Computed values

Compound & Symmetry & Case & Method & Surface energy σ [J m-2] & experiment \\
\hline
Fe2O3 & R-3c & (0001) surface, 8.9 Å film & rigid-ion Morse (force field) & 3.66 & Fe2O3 (haematite, R-3c): mean surface energy 1.357 J/m² (surface free energy in vacuo) \\